## zircon (ZrSiO₄), La substituting for Zr next to P substituting for Si, charge state 0, C_2v symmetry
RPBE at r²SCAN's lattice results
mean distance from P to 4 O neighbours (for the defect's P): 1.545 Å